When Re (P63/mmc) (under (0001)[1-100] shear, all other stress components relaxed) is calculated with RPBE (remark: the same calculation in r2SCAN missed its lab check; in r2SCAN the structure is unstable, or nearly so, even before it's strained; earlier instabilities weren't tested), the theoretical strength in shear τth (first local maximum of the Cauchy stress) is 10.1 GPa.
We ran DFT (r2SCAN) on ZrO2 (P21/c) (baddeleyite structure, axes a < b < c, β = 99°, in shear on (110) along [001], other stresses relaxed) (remark: this method missed its lab check; the crystal gives way abruptly) and found that its theoretical strength in shear τth (first local maximum of the Cauchy stress) is 9.63 GPa.
We ran RPBE on an ordered substitutional alloy with Y occupying 1/4 of the Al sites in AlN (P63mc) (wurtzite, charge-neutral Al3YN4 cell, space group P3m1, Y occupying entire (0001) planes, (10-10)[-12-10] shear with all other stress components relaxed) (remark: not checked against measurements; the cell distorts with no load, and only one orientation of that was followed; a plane has slipped, so the cell is no longer wurtzite; earlier instabilities weren't tested) and found that its theoretical strength in shear τth (first local maximum of the Cauchy stress) is 13.2 GPa, its shear strain (engineering) at peak stress is 21 % and its solute-induced relative change in the ideal shear strength (ISS) of the host is -26.8 %.
We ran RPBE on ZrC (Fm-3m) (in shear on (110) along [1-10], other stresses relaxed) (remark: the same calculation in r2SCAN missed its lab check; in r2SCAN an instability sets in before the peak) and found that its theoretical strength in shear τth (first local maximum of the Cauchy stress) is 26.6 GPa.
We ran DFT (r2SCAN) on an ordered substitutional alloy with As occupying 1/16 of the Ge sites in Ge (Fd-3m) (Ge15As (F-43m), uncharged cell, pure shear stress on (111) along [11-2], other stresses zero) (remark: not checked against measurements; earlier instabilities weren't tested) and found that its theoretical strength in shear τth (first local maximum of the Cauchy stress) is 5.55 GPa, its shear strain (engineering) at peak stress is 38.5 % and its solute-induced relative change in the ideal shear strength (ISS) of the host is -10.3 %.
We ran DFT (r2SCAN) on RuSi (Pm-3m) (in shear on (110) along [1-10], other stresses relaxed) (remark: this method missed its lab check; in r2SCAN an instability sets in before the peak) and found that its theoretical strength in shear τth (first local maximum of the Cauchy stress) is 21.9 GPa and its normalized ideal shear strength τ_max/G is 0.110.
When NiSi2 (Fm-3m) (fluorite phase, (001)[110] shear deformation with the remaining strain components free to relax) is calculated with RPBE (remark: the same calculation in r2SCAN missed its lab check; in r2SCAN an instability sets in before the peak; the crystal gives way abruptly), the theoretical strength in shear τth (first local maximum of the Cauchy stress) is 16.3 GPa.
We ran RPBE on CoAl (Pm-3m) (under a constant hydrostatic tension of 2 GPa, in shear on (110) along [001], other stresses relaxed, stress and strain counted from the hydrostatic state) (remark: not checked against measurements) and found that its theoretical strength in shear τth (first local maximum of the Cauchy stress) is 19.3 GPa and its shear strain (engineering) at peak stress is 28 %.
When GaSb (F-43m) ((111)[11-2] shear at a constant hydrostatic pressure of 8 GPa, other stress components relaxed, stress and strain relative to the hydrostatic state) is calculated with DFT (r2SCAN) (remark: not checked against measurements), the theoretical strength in shear τth (first local maximum of the Cauchy stress) is 3.23 GPa and the shear strain (engineering) at peak stress is 21 %.
We ran DFT (PBEsol) on Co (Fm-3m) (under (111)[11-2] shear, all other stress components relaxed) (remark: this method missed its lab check; in PBEsol an instability sets in before the peak) and found that its theoretical strength in shear τth (first local maximum of the Cauchy stress) is 6.17 GPa and its normalized ideal shear strength τ_max/G is 0.068.
When SiO2 (P41212) (α-cristobalite structure, in shear on (001) along [010], other stresses relaxed) is calculated with RPBE (remark: the same calculation in r2SCAN missed its lab check; the functionals may not fail in the same way; the crystal gives way abruptly), the theoretical strength in shear τth (first local maximum of the Cauchy stress) is 1.95 GPa.
When an ordered substitutional alloy with B occupying 1/8 of the In sites in InP (F-43m) (In7BP8 (F-43m), uncharged cell, pure shear stress on (111) along [11-2], other stresses zero) is calculated with DFT (PBEsol) (remark: not checked against measurements; earlier instabilities weren't tested), the theoretical strength in shear τth (first local maximum of the Cauchy stress) is 3.66 GPa, the shear strain (engineering) at peak stress is 28 % and the solute-induced relative change in the ideal shear strength (ISS) of the host is -8.0 %.
We ran DFT (PBEsol) on Ta (Im-3m) (under (123)[-1-11] shear, all other stress components relaxed) (remark: the same calculation in r2SCAN missed its lab check; in r2SCAN an instability sets in before the peak) and found that its theoretical strength in shear τth (first local maximum of the Cauchy stress) is 7.10 GPa.
When GaP (F-43m) (under (111)[11-2] shear, all other stress components relaxed) is calculated with DFT (r2SCAN) (remark: this method missed its lab check; another distortion may set in much earlier), the theoretical strength in shear τth (first local maximum of the Cauchy stress) is 8.34 GPa and the normalized ideal shear strength τ_max/G is 0.175.
When Pt2Si (I4/mmm) (under (011)[11-1] shear, all other stress components relaxed) is calculated with DFT (PBEsol) (remark: the same calculation in r2SCAN missed its lab check; the crystal gives way abruptly), the theoretical strength in shear τth (first local maximum of the Cauchy stress) is 3.35 GPa.
We ran DFT (r2SCAN) on GeTe (R3m) (polar rhombohedral structure, shear on the (0001) plane along [-12-10], other stress components relaxed) (remark: this method missed its lab check; the functionals may not fail in the same way; the crystal gives way abruptly) and found that its theoretical strength in shear τth (first local maximum of the Cauchy stress) is 0.79 GPa.
We ran DFT (PBEsol) on Al3Sc (Pm-3m) (L1_2, 4 GPa constant pressure, shear in the [11-2] direction on the (111) plane, other stress components relaxed, stress and strain referenced to the state under pressure) (remark: not checked against measurements) and found that its theoretical strength in shear τth (first local maximum of the Cauchy stress) is 7.68 GPa and its shear strain (engineering) at peak stress is 19.6 %.
We ran RPBE on Ti5Si3 (P63/mcm) (Mn5Si3-type, (01-10)[2-1-10] shear, other stress components relaxed) (remark: the same calculation in r2SCAN missed its lab check) and found that its theoretical strength in shear τth (first local maximum of the Cauchy stress) is 19.5 GPa.
We ran RPBE on RhSi (P213) (B20 structure, in shear on (001) along [110], other stresses relaxed) (remark: the same calculation in r2SCAN missed its lab check) and found that its theoretical strength in shear τth (first local maximum of the Cauchy stress) is 13.2 GPa.
We ran DFT (PBEsol) on TiSi2 (Cmcm) (C49 phase (a < c < b setting), shear on the (010) plane in the [100] direction, remaining stress components relaxed to zero) (remark: the same calculation in r2SCAN missed its lab check; in r2SCAN an instability sets in before the peak) and found that its theoretical strength in shear τth (first local maximum of the Cauchy stress) is 17.3 GPa.
When NbSi2 (P6222) (C40, [-12-10](0001) shear, all other σij = 0) is calculated with RPBE (remark: the same calculation in r2SCAN missed its lab check), the theoretical strength in shear τth (first local maximum of the Cauchy stress) is 20.6 GPa.
When SnO2 (P42/mnm) (rutile type, shear system (010)[001], other stress components held at zero) is calculated with DFT (r2SCAN) (remark: this method missed its lab check; another distortion may set in much earlier), the theoretical strength in shear τth (first local maximum of the Cauchy stress) is 23.1 GPa and the normalized ideal shear strength τ_max/G is 0.232.